Calculated properties

## Si vacancy with added 4 H near the interface of SiO2 on 4H-SiC(11-20), 2.3 Å into the 4H-SiC from interface 1
HISS results
remark: one site in one model; the defect moves or rebonds away from this site; its rebonding leaves an atom further out short of a bond; not checked against measurements
binding energy (positive if bound) relative to 4 free H atoms (Fermi level at the VBM of 4H-SiC): 11.88 eV
binding energy (positive if bound) relative to 4 free H atoms (Fermi level at mid-gap of 4H-SiC): 14.98 eV

## Si–Si scission by NH₃(aq) in SiH₃-SiH₃ (Si cluster model), 3 additional explicit water molecules, 1 M etchant, direct pathway without adduct formation
ωB97M-V/SMD//B3LYP-D4 results
remark: this method missed its lab check; no saddle was found, so a constrained structure stands in for it
ΔE_el(TS2, Si–O formation) vs. separated reactants: 91.4 kJ/mol

## elemental rhodium [Fm3̄m], cleavage along a (111) plane decorated with C interstitials, 1 C per 4 primitive in-plane unit cells (planar density 4.0 × 10¹⁴ cm⁻²), electrically neutral cell, fracture plane between layers initially 2.19 Å apart
r2SCAN+rVV10 on r2SCAN geometries results
remark: not checked against measurements; r2SCAN probably overstates the clean faces' magnetism
rigid ΔW_sep per C atom (doped minus pure crystal): -0.39 eV
σ_max of the rigid traction–separation curve (estimated at the r²SCAN peak position): 37.1 GPa
relative change in maximum cleavage stress with respect to the pristine crystal, estimated at the separation where the r²SCAN traction peaks: 0.1 %

## indium monoantimonide-I, Arᵢ
HSE06 results
remark: a lower state may be missing; this method missed its lab check
only stable charge state: 0.00 e

## oxidation of the Si–Ge bond in the SiGe cluster model Si(GeH₃)(OH)₂-GeH₃ by H₂O₂ in aqueous solution, 2 more waters included explicitly, 1 mol dm⁻³ etchant, oxidation proceeds stepwise
LC-ωPBE-D3(BJ)/SMD//B3LYP-D4 results
remark: this method missed its lab check
G_rel of the reactant complex (RC) at 25 °C, with the infinitely separated reactants set to zero: 18.7 kJ/mol
Gibbs activation energy ΔG‡ of TS1 measured from the separate reactants (2 H transfers with formation of the Si-O bond, 25 °C): 105.7 kJ/mol
free energy of the adduct intermediate relative to the isolated reactants at 25 °C: 79.7 kJ/mol
ΔG‡ of TS2 measured from the separated reactants at 25 °C (Ge–O formation with Si–Ge and O–O scission and H transfer): 103.7 kJ/mol
G(product complex) − G(separated reactants) at 25 °C: -451.9 kJ/mol

## the reaction Ru(Me-amd)2(CO)2* → Ru(Me-amd)2(CO)* + CO* on Ru(10-15) precovered with 10.6 B per nm², 1.69 nm² cell, Me-amd: N,N'-dimethylacetamidinate
rev-vdW-DF2 results
remark: this method missed its lab check on clean surfaces' barriers; the surface itself rearranges; a bond is so stretched that an adsorbate may be little more than its pieces; the barrier may be far too high, as the path may not begin at the reactant's lowest pose; the saddle has no imaginary mode on a rigid slab; the search may have missed a lower arrangement of the layer
barrier height from the adsorbed reactant to the transition state: 0.34 eV

## HfZrO4 [Pc], Ta on Hf's site next to interstitial H, polar orthorhombic phase, Hf and Zr in alternate (001) planes, charge 0, atom: O with 1 Ta at 2.06 Å, 1 Hf at 2.08 Å and 1 Zr at 2.14 Å, 2.1 Å from the defect
r2SCAN ΔSCF results
remark: such values missed their lab check
ΔE_B(O 1s) relative to the same site in the perfect lattice: 0.41 eV
O 1s core-level shift with respect to the site-averaged pristine bulk value: 0.19 eV
O 1s initial-state CLS vs. the equivalent site in defect-free bulk: 0.51 eV
screening contribution to the O 1s binding-energy shift with respect to the corresponding site in the pristine crystal: -0.10 eV

## the reaction CH3CHCH3* → CH3CCH3* + H* on Al/Cu-terminated η2-CuAl(001) (axes b < c < a)
harmonic transition-state theory on rev-vdW-DF2 results
remark: this method missed its lab check on barriers
log10 of the forward rate constant in s⁻¹ at 200 °C: -1.7
log10 of the forward rate constant in s⁻¹ at 300 °C: 1.0
log10 of the forward rate constant in s⁻¹ at 400 °C: 2.9
common logarithm of the rate constant of the back reaction in s⁻¹ per site, at 300 °C and unit coverages: 6.2

## homogeneous gas reaction in which AlH₂(CH₃) and SiH₄ swap ligands to yield AlH₃ and SiH₃CH₃
ωB97X-D3(BJ) results
S(products) − S(reactants) at 298 K and 1 bar: -12.5 J/(mol K)
ΣZPE(products) − ΣZPE(reactants): 1.1 kJ/mol

## amorphous Ga-Zn-O with Ga:Zn = 2:1, O atom (bonded to 2 Ga and 1 Zn at 1.85 to 1.94 Å), sample 7, generated by quenching, no defect introduced
r2SCAN with semicore states results
remark: such values missed their lab check; a learned potential made the glass
NQCC C_Q for ¹⁷O: 5.27 MHz

## amorphous In-Ga-O with In:Ga = 1:1, O atom (bonded to 1 In and 2 Ga; 2.77 Å from the defect) at an O vacancy with one H 2.1 Å away (charge -1; as H on metal; the missing O was bonded to 1 In and 2 Ga; the metals nearest to the vacant site are Ga at 1.4 Å, In at 1.7 Å, Ga at 2.5 Å, Ga at 3.4 Å and Ga at 3.4 Å)
HSE06 on r2SCAN geometries results
remark: such values missed their lab check; a learned potential made the glass; the structure isn't a minimum in HSE06; metals trap two of the electrons, and in HSE06 such forms are almost never as stable as charge +1
NQCC C_Q for ¹⁷O: 6.01 MHz

## aqueous cleavage of the P-O bond of PO(OH)2-OPO(OH)2 (a cluster model of phosphosilicate glass) by F⁻, plus 3 explicit H2O, etchant conc. 1 M, proceeding associatively
LC-ωPBE-D3(BJ)/SMD//B3LYP-D4 results
remark: this method missed its lab check
G_rel of the reactant complex (RC) at 25 °C, with the infinitely separated reactants set to zero: -56.7 kJ/mol

## Hf(NH)Br₃* → HfBr₃* + NH* on Hf/N-terminated HfN(100)
harmonic transition-state theory on rev-vdW-DF2 results
remark: this method missed its lab check on barriers; only an estimate, as no saddle converged
log10 of the forward rate constant in s⁻¹ at 200 °C: -13.2
log10 of the forward rate constant in s⁻¹ at 300 °C: -8.7
log10 of the forward rate constant in s⁻¹ at 400 °C: -5.6
common logarithm of the rate constant of the back reaction in s⁻¹ per site, at 300 °C and unit coverages: 10.6

## the aqueous cleavage of the Si-O bond of Si(OH)3-OSO2OH (a cluster model of SiO2 in sulfuric acid) by HO2⁻ (keeping its O-O bond), 3 further explicit waters, etchant at 1 mol/L, associative path
ωB97M-V/C-PCM//B3LYP-D4 results
remark: this method missed its lab check
G(product complex) − G(separated reactants) at 25 °C: -127.1 kJ/mol

## the gas-phase dissociation LaH(NMe2)2⁻ → LaH(NMe2) + NMe2⁻
ωB97M-V//ωB97X-D3(BJ) results
remark: not checked against measurements
ΔE of dissociation at 0 K: 3.45 eV

## trinickel aluminide [Pm3̄m], migration of the nitrogen interstitial
r2SCAN+rVV10 on rescaled r2SCAN geometries results
remark: not checked against measurements; run without spin, though r2SCAN would give the crystal moments
E_m (3D diffusion, without ZPE): 2.36 eV
ZPE-corrected 3D migration barrier (ZPE from r2SCAN): 2.33 eV

## gaseous Pt(CH3CH2O)F5
PW6B95-D3(BJ)//ωB97X-D3(BJ) results
remark: the singlet is spin-contaminated, so the true gap may be twice this; strong spin-orbit coupling is left out
singlet energy relative to the triplet: 3.7 kJ/mol

## a-In–Ga–Zn–O with cation ratio In:Ga:Zn = 2:1:1, O atom (bonded to 2 In and 2 Zn; 3.79 Å from the defect) at an O vacancy with one H 2.1 Å away (charge -1; as H on metal; the missing O was bonded to 2 In and 1 Ga; the metals nearest to the vacant site are Ga at 1.5 Å, In at 1.7 Å, In at 2.3 Å, Ga at 3.8 Å and In at 3.9 Å)
r2SCAN results
remark: not checked against measurements; a learned potential made the glass; metals trap two of the electrons, and in HSE06 such forms are almost never as stable as charge +1; without the cell's charged background, about 0.2 eV higher per unit of positive charge; with the core hole its sign may differ
initial-state ΔBE(O 1s) vs. the O mean in the defect-free film: -0.30 eV
initial-state oxygen 1s core-electron binding energy minus that of the same atom without the defect: 0.04 eV

## amorphous In-Zn-O with In:Zn = 1:5, O atom (bonded to 4 Zn at 1.97 to 2.03 Å), sample 3, generated by quenching, no defect introduced
r2SCAN with semicore states results
remark: such values missed their lab check; a learned potential made the glass
NQCC C_Q for ¹⁷O: -2.24 MHz

## pristine Pt(111) surface, reaction W(CO)6 → W(CO)5* + CO* (dissociative adsorption), surface cell area 1.07 nm²
transition-state theory on r2SCAN+rVV10 results
remark: this method missed its lab check on barriers; its electronic state is in doubt
log10 of the surface reaction rate constant in s⁻¹, starting from the adsorbed state, at 100 °C: 11.8
log10 of the surface reaction rate constant in s⁻¹, starting from the adsorbed state, at 200 °C: 12.0
log10 of the surface reaction rate constant in s⁻¹, starting from the adsorbed state, at 300 °C: 12.1
log10 of the surface reaction rate constant in s⁻¹, starting from the adsorbed state, at 400 °C: 12.2

## homogeneous gas reaction in which Ti(CH₃)Cl₃ and AlI₃ swap ligands to yield Ti(CH₃)Cl₂I and AlClI₂
r2SCAN-D4//ωB97X-D3(BJ) results
remark: not checked against measurements
enthalpy change from reactants to products at 298 K: 2.2 kJ/mol

## tetragonal rutile tin(IV) oxide, Ga_{Sn}-Sb_{Sn} complex, charge +1, spin 1/2, about Cs symmetry, nucleus: O with 1 Ga at 2.16 Å and 2 Sn at 2.18 to 2.21 Å, with the most spin
HSE06 results
oxygen-17 hyperfine interaction tensor eigenvalue closest to zero: 78.2 MHz
¹⁷O principal hyperfine coupling constant (middle by magnitude): 79.0 MHz
¹⁷O principal hyperfine coupling constant (largest in magnitude): -316 MHz
core spin-polarisation contribution to A_iso(¹⁷O): 114 MHz

## a-In–Ga–Zn–O with cation ratio In:Ga:Zn = 1:3:2, O atom (bonded to 1 In, 1 Ga and 1 Zn; to 1 In, 1 Ga and 2 Zn without the defect; 2.94 Å from the defect) at an O vacancy holding one H (charge -1; as H on metal; the missing O was bonded to 2 Ga and 1 Zn; nearest metals Ga at 1.6 Å, Zn at 1.7 Å, Ga at 1.9 Å, Ga at 2.9 Å and Zn at 3.4 Å)
HSE06 on r2SCAN geometries results
remark: such values missed their lab check; a learned potential made the glass; it may ionize in a larger cell; metals trap two of the electrons, and in HSE06 such forms are almost never as stable as charge +1
NQCC C_Q for ¹⁷O: 5.79 MHz

## Si(100)-2×1 surface saturated with H–Si–Si–NH₂ dimers, all oriented the same way within a row, Ru atom (in O2Ru; bonded to 2 O, and to 3 Si of the surface) of reacted RuO4 (split into ORu (on Si) and 3 × O (on Si)), surface coverage 0.85 nm⁻²
r2SCAN ΔSCF on r2SCAN+rVV10 geometries results
remark: not checked against measurements; other products may be lower; less sure for a transition metal in a compound
initial-state Ru 3d5/2 chemical shift referenced to Ru bonded to 4 O atoms in the free RuO₄ molecule: -8.27 eV